At the DFT (r2SCAN) level, Fe2CoPd (P4/mmm) (-4.5% biaxial strain in the (001) plane, other dimensions held) shows a magnetic moment per atom of 1.99 μB per atom.

At the PET-OMat-S (machine-learned potential) level, KLaSiS4 (P2_1/m) (+2.4% biaxial strain in the (001) plane) shows an E_strained − E_unstrained of 5.150 meV per atom and a mean in-plane stress σ_∥ (positive = tensile) of 1.236 GPa.